Simulation summary

According to r2SCAN meta-GGA, Zr₃NbC₄ in Cmmm has a mean Bader basin volume (Zr) of 11.3 Å³, a mean Bader basin volume (Nb) of 11.4 Å³ and a mean Bader basin volume (C) of 13.8 Å³.